Calculated properties

At the r2SCAN+rVV10 level, the band of the O-H stretch of OH bonded to Ga and Mo (one mode per cell) at the reacting site after the step O-H* + MoO2Cl2 → O-MoO2Cl* + HCl on a-InGaZnO4 (6.9 OH/nm²) (cell area 1.2 nm²) (remark: one small patch, and a learned potential made the glass; the product may have lower forms) shows a mean length of the stretching bonds of 0.963 Å and a Cartesian force constant between the bond's two atoms (along the bond) of 49.2 eV/Å².
At the optB88-vdW on rev-vdW-DF2 geometries level, an ordered monolayer of the phosphonic acid C6H6F9O3P (R-PO(OH)2 → RPO3H* + ½ H2, R = 1H,1H,2H,2H-perfluorohexyl) on (111) face of bare silver (surface density 3.47 molecules per nm², 1 in each cell) (remark: not checked against measurements) shows a reaction energy per molecule (from the uncoated surface and the gas, negative if favourable) of -1.86 eV.
According to scalar-relativistic r2SCAN, a free pair of neutral tantalum and mercury atoms (lowest electronic state found, head-on collision, vs. center-of-mass energy) (remark: not checked against measurements) has a distance of closest approach (at 300 eV) of 1.014 Å, a distance of closest approach (at 1000 eV) of 0.775 Å and a distance of closest approach (at 3000 eV) of 0.586 Å.
At the DFT (r2SCAN) level, an O atom (bonded to 2 In and 2 Ga; 3.36 Å from the defect) at an O vacancy holding one H (charge -1; as H on metal; the missing O was bonded to 1 In, 1 Ga and 1 Zn; nearest metals In at 1.7 Å, Ga at 1.8 Å, Ga at 2.7 Å, Ga at 3.1 Å and In at 3.7 Å) in amorphous 3:2:1 indium-gallium-zinc oxide (remark: not checked against measurements; a learned potential made the glass; metals trap two of the electrons, and in HSE06 such forms are almost never as stable as charge +1; includes a lasting rearrangement of the glass; without the cell's charged background, about 0.2 eV higher per unit of positive charge; with the core hole its sign may differ) shows an initial-state O 1s binding-energy shift (relative to its element's mean in the defect-free film) of 0.07 eV and an initial-state O 1s binding-energy shift (relative to the same atom without the defect) of -0.25 eV.
According to ωB97X-D3(BJ), the transition state of the gas-phase protolysis Hf(N(CH3)2)4 + (CH3)2NNH2 → Hf(CH3N(CH3)NH)(N(CH3)2)3 + HN(CH3)2 (on the singlet surface) has a Hf-N distance (breaking bond) of 2.28 Å, a Hf-N Mayer bond order (breaking bond) of 0.55, a H-N distance (breaking bond) of 1.24 Å, a H-N Mayer bond order (breaking bond) of 0.52, a Hf-N distance (forming bond) of 2.34 Å and a Hf-N Mayer bond order (forming bond) of 0.66.
At the PW6B95-D3(BJ)//ωB97X-D3(BJ) level, the reactant complex (RC) for the ligand-exchange reaction WH(O)F3 + BH3 → WH2(O)F2 + BH2F in the gas phase (total electron spin 0) (remark: not checked against measurements) shows an enthalpy at 298 K relative to the separated reactants of -110.3 kJ/mol.
According to r2SCAN with half a core hole, an O atom (neighbours Ga at 1.86 Å (which has 4 O), Ga at 2.06 Å (6 O), In at 2.20 Å (5 O), In at 2.23 Å (5 O)) in amorphous In-Ga-Zn oxide (In:Ga:Zn = 2:3:1) (defect-free, quenched sample 4, 1 eV broadening, energy scale calibrated to ZnO's measured peak) (remark: not checked against measurements; a learned potential made the glass) has a peak cross-section of the O K-edge absorption (1st of 3 peaks) of 1.27 Mb, a peak cross-section of the O K-edge absorption (2nd of 3 peaks) of 0.86 Mb and a peak cross-section of the O K-edge absorption (3rd of 3 peaks) of 0.97 Mb.
According to r2SCAN+rVV10, a one-layer CuScP2Se6 sheet adopting the CuInP2S6 structure (energy minimum from a 1 × 2 cell search, on the polar lattice, sym. P1) (remark: not checked against measurements; only roughly relaxed, and may have returned to the polar or another known form) has an energy relative to the polar form of -65 meV per 10-atom cell, a magnitude of the electrostatic potential step across it of 0.16 V and a thickness between its outer atomic planes of 3.89 Å.
According to HSE06 on r2SCAN geometries, an In atom (bonded to 6 O; 3.49 Å from the defect) at an O vacancy with one H 2.0 Å away (charge -1; as H on metal; the missing O was bonded to 1 In, 1 Ga and 1 Zn; the metals nearest to the vacant site are Zn at 1.6 Å, Ga at 1.7 Å, In at 2.3 Å, Zn at 3.4 Å and In at 3.4 Å) in amorphous In-Ga-Zn oxide (In:Ga:Zn = 5:1:6) (remark: such values missed their lab check, which had only other elements; a learned potential made the glass; it may ionize in a larger cell; metals trap two of the electrons, and in HSE06 such forms are almost never as stable as charge +1) has a quadrupole coupling C_Q of ¹¹⁵In of 249 MHz.
According to r2SCAN on PBEsol geometries, a random distribution of Rh on the Ta sublattice of tantalum (Im-3m) (3.0 for every 100 atomic sites of the perfect crystal) has a rough share of the projected density of states at the Fermi level (on Ta) of 99 % and a rough share of the projected density of states at the Fermi level (on Rh) of 1 %.
According to LAK ΔSCF on r2SCAN geometries, a Ga atom (with a share of the trapped electrons; neighbours O at 1.95, 2.01 and 2.14 Å; nearest metal Zn at 2.51 Å; 1.68 Å from the defect) at an O vacancy (charge 0; the missing O was bonded to 1 In, 1 Ga and 1 Zn; nearest metals Ga at 1.7 Å, Zn at 1.7 Å, In at 2.9 Å, Ga at 3.1 Å and Ga at 3.2 Å) in amorphous 1:2:1 indium-gallium-zinc oxide (remark: not checked against measurements; a learned potential made the glass; includes a lasting rearrangement of the glass) has a core-level Ga 2p binding-energy shift (relative to its element's mean in the defect-free film) of -0.04 eV.
At the hybrid DFT (HSE06) level, Te_Se in free-standing monolayer Janus 2H-MoSSe (remark: not checked against measurements) shows a formation energy when neutral (from solid Te and solid Se) of 0.82 eV.
According to PBEsol ΔSCF on r2SCAN+rVV10 geometries, an F atom (bonded to H, and to Ti of the surface; donating an H bond to O) of intact adsorbed HF on clean anatase TiO2(101) (areal coverage of 0.86 per square nanometer) (remark: its lab check passed, but had no case like this) has a core-level F 1s binding energy (from the vacuum level of the adsorbate-free surface, calibrated to one measured line) of 692.36 eV.
At the PBEsol on rescaled RPBE geometries level, B trapped at a vacancy in Ni (Fm-3m) (ferromagnetic, B next to 8 Ni, including the vacancy's formation, B taken from B2H6 with release of H2) (remark: not checked against measurements) shows a solution energy (without zero-point energy) of 0.63 eV and a solution energy (with zero-point energy from RPBE) of 0.24 eV.
According to DFT (r2SCAN), Ge on B's site at the As core of the 90° Shockley partial in BAs (F-43m) (Burgers vector 1/6⟨112⟩, line along ⟨110⟩, glide plane (111), core structure: glide set, with the double-period reconstruction, one defect per 13.5 Å of line) has a distance from Ge to its nearest atom (at the core, charge -1) of 2.31 Å, a Löwdin charge of Ge (at the core, charge -1) of 0.17 e, a distance of its best site from the core's centre (charge -1) of 0.3 Å and an excess Voronoi volume of its best site in the clean core (charge -1) of 1.9 %.
At the rev-vdW-DF2 level, an adsorbed H atom on the Si-terminated NbSi2(10-12) surface precovered with 3.9 Cl atoms/nm² (surface cell area 1.53 nm²) (remark: this method missed its lab check on clean surfaces) shows a formation energy (against H2(g)) of -0.21 eV and a change in adsorption energy from the clean surface (positive if weaker) of 0.24 eV.
According to transition-state theory on ωB97M-V//r2SCAN+rVV10, the reaction O-H* + GaMe3 → O-GaMe2* + CH4 (first ligand exchange) on hydroxylated monoclinic HfO2(-111), with 2.3 terminal OH, 2.3 bridging OH and 2.3 H2O per nm² (1.31 nm² cell) (remark: r2SCAN+rVV10 missed its lab check on barriers) has a log10 of the rate of crossing the barrier in s⁻¹ (from the gas at 1 Torr, per free site, 200 °C) of 2.5, a log10 of the rate of crossing the barrier in s⁻¹ (from the gas at 1 Torr, per free site, 300 °C) of 2.1 and a log10 of the rate of crossing the barrier in s⁻¹ (from the gas at 1 Torr, per free site, 400 °C) of 1.8.
According to hybrid DFT (HSE06), As on S's site in Ge4SeS3 (P-1) (an ordered alloy, on the 2i site with 3 Ge neighbours at a mean 2.44 Å) (remark: a charge may not be stable; not checked against measurements) has an emission width at 300 K (electron capture at charge 0) of 0.24 eV.
According to r2SCAN+rVV10 on rev-vdW-DF2 geometries, an ordered monolayer of the thiol C6HF5S (R-SH → RS* + ½ H2, R = pentafluorophenyl) on (111) face of bare aluminum (surface density 2.9 molecules per nm², 1 in each cell) (remark: this kind of calculation missed its lab check; such changes were mostly too negative; a thicker slab binds a little more weakly) has a change in work function on coating of 0.54 eV.
According to r2SCAN+rVV10, the Rh(111)/Pca2_1-Hf0.5Zr0.5O2(111)/Rh(111) junction in short circuit (10 cation planes, ordered alloy, fcc Rh strained to fit the film, single-domain abrupt model, P vs cubic fluorite, at the interface the polarization leaves from) (remark: not checked against measurements) has an areal density of contacts from the film's Hf to the electrode's Rh of 15.5 per nm², a shortest length of contacts from the film's Hf to the electrode's Rh of 2.95 Å and a mean length of contacts from the film's Hf to the electrode's Rh of 3.39 Å.
At the DFT (r2SCAN) level, Zr diffusion by exchange with a vacancy in hafnium carbide (Fm-3m) (substitutional on the Hf site, paired with V_Hf) shows a Bader charge of Zr (at the transition state) of 2.02 e, a magnetic moment of Zr (at the transition state) of 0 μB, a relaxation volume (at the transition state) of 7.0 Å³ and a shortest Zr-C distance (at the transition state) of 2.29 Å.
According to DFT (PBEsol), the band of the Al-O stretch of OH bonded to two Al and Hf (mixed with the motion of the slab's own bonds; antisymmetric Al-O stretch of OH bonded to two Al; the lower in wavenumber of 2 such; one mode per cell) at the reacting site before the step O-H* + (O)2HfCl2* → (O)3HfCl* + HCl (earlier: HfCl4 binds at O-H and loses Cl as HCl, then the grafted group loses Cl as HCl to another O-H) on surface-hydroxylated α-Al2O3(0001) with bridge-bonded OH at an areal density of 15.3 nm⁻² (cell area 1.4 nm²) has a mean length of the stretching bonds of 1.888 Å.
At the LAK on r2SCAN geometries level, BAs (F-43m) with C replacing 1.56% of the B atoms (5.7×10²⁰ cm⁻³) (non-SOC calculation, ordered array of neutral impurities, host at its undoped r2SCAN lattice constants) (remark: not checked against measurements; its carriers are neither clearly free nor bound) shows a dopant scattering potential for electrons (rms matrix element times cell volume, between states 0.66 Å⁻¹ apart and 0.01 eV from the band edge) of 83 eV Å³.
According to PBEsol ΔSCF on r2SCAN geometries, the C-Ga pair (C_N–Ga_Al) in aluminum nitride (charge -1, atom: Ga with 1 C at 1.92 Å and 3 N at 1.98 to 1.99 Å, part of the defect) (remark: such values missed their lab check, which had only other elements) has a core-level Ga 2p binding-energy shift (relative to Ga on Al's site at charge 0) of -1.08 eV.
At the LAK on r2SCAN geometries level, SnO2 (P42/mnm) doped on the O site at an atomic ratio I/(I+O) of 2.08% (1.1×10²¹ cm⁻³) (neutral dopant superlattice, lattice fixed at the undoped r2SCAN value, Cs site, without SOC) (remark: not checked against measurements; another form is close in energy, and other methods may prefer it) shows a shift on doping of the lowest level into which the valence band edge splits of -0.144 eV, a spectral weight of the lowest level into which the valence band edge splits of 62 %, a shift on doping of the second-lowest level into which the valence band edge splits of 0.036 eV, a spectral weight of the second-lowest level into which the valence band edge splits of 12 %, a shift on doping of the third-lowest level into which the valence band edge splits of 0.242 eV and a spectral weight of the third-lowest level into which the valence band edge splits of 14 %.
According to r2SCAN ΔSCF, a Zn atom (neighbours O at 1.92, 1.94 and 1.98 Å; H at 1.79 Å; nearest metal Ga at 2.89 Å; 1.79 Å from the defect) at an O vacancy holding one H (charge -1; as H on metal; the missing O was bonded to 1 In, 1 Ga and 1 Zn; nearest metals Ga at 1.5 Å, In at 1.8 Å, Zn at 2.3 Å, In at 3.4 Å and Ga at 3.6 Å) in amorphous 1:4:1 indium-gallium-zinc oxide (remark: not checked against measurements; a learned potential made the glass; metals trap two of the electrons, and in HSE06 such forms are almost never as stable as charge +1; without the cell's charged background, about 0.2 eV higher per unit of positive charge) has a core-level Zn 2p binding-energy shift (relative to its element's mean in the defect-free film) of -0.18 eV.
At the PBEsol ΔSCF on r2SCAN+rVV10 geometries level, a surface O atom (bonded to Si, and to Zr of the adsorbate; 0.4 Å below the adsorbate-free surface's top heavy atom) beside the adsorbed product of the step O-Zr(NMe2)3* + O → O-Zr(NMe2)2(NMeCH2)* + OH (earlier: Zr(NMe2)4 binds at O-H and loses NMe2 as HNMe2) on (101) surface of α-cristobalite SiO2 with a single-silanol density of 4.9 nm⁻² (areal coverage of 0.61 per square nanometer) (remark: its lab check passed, but had no case like this; the product may have lower forms) shows a core-level O 1s binding energy (from the vacuum level of the adsorbate-free surface, calibrated to one measured line) of 536.20 eV and a core-level O 1s binding-energy shift (relative to the substrate's own line) of -1.75 eV.
According to r2SCAN ΔSCF on r2SCAN+rVV10 geometries, an S atom (in Cl2S, which has no bond to the surface; bonded to 2 Cl) of reacted SOCl2 (split into Cl2S (with no bond to the surface) and O (on Si)) on Si(100)-2×1 surface saturated with H–Si–Si–OH dimers, all oriented the same way within a row (areal coverage of 0.85 per square nanometer) (remark: its lab check passed, but had no case like this; the surface is metastable, as it has a lower form; other products may be lower; less sure, as electrons probably drifted into a level that the hole pulls down; a charge-transfer final state, so the main line may lie higher) has a core-level S 2p3/2 binding energy (from the vacuum level of the adsorbate-free surface, calibrated to one measured line) of 168.82 eV.
According to binary-encounter-Bethe (BEB) theory on Hartree-Fock orbitals with an ωB97M-V threshold, gaseous ScCp2Br (name: bromobis(cyclopentadienyl)scandium) (remark: not checked against measurements) has an electron-impact ionization rate coefficient (Maxwellian electrons, kT = 2 eV) of 1.2e-15 m³/s, an electron-impact ionization rate coefficient (Maxwellian electrons, kT = 3 eV) of 8.1e-15 m³/s, an electron-impact ionization rate coefficient (Maxwellian electrons, kT = 5 eV) of 4.6e-14 m³/s and an electron-impact ionization rate coefficient (Maxwellian electrons, kT = 10 eV) of 2.1e-13 m³/s.
At the r2SCAN+rVV10 level, a 4-atom Au cluster on monolayer 1T-PtSe2 (lowest form found, unreacted with the surface) (remark: this method missed its lab check) shows a binding energy per atom against isolated adatoms (positive if bound) of 0.84 eV, an energy to detach one atom as an isolated adatom of 1.15 eV, an energy per atom relative to the bulk metal of 1.43 eV, a binding energy per atom against free atoms (positive if bound) of 2.39 eV and an energy to split into adsorbed clusters of 2 and 2 atoms of 1.49 eV.
According to rev-vdW-DF2, the cleavage reaction N2H4(a) → 2 NH2(a) on the NH-covered Ru(10-15) facet (8.9 NH per square nanometre) (surface cell area 1.35 nm²) (remark: this method missed its lab check on clean surfaces' barriers; the layer rearranges into a higher form than its reference, and a lower one may exist; any barrier to entering the layer is left out) has an energy of the transition state relative to the gas-phase reactant of -0.47 eV.
At the rev-vdW-DF2//r2SCAN+rVV10 level, the reaction Sn(OH)* + 3 F* → Sn vacancy + SnF3(OH)(g) at a top Sn atom (originally bonded to 6 F) on SnF4 (001) surface (1.65 nm² surface cell) (remark: not checked against measurements) shows a desorption energy of the etch product of 3.59 eV.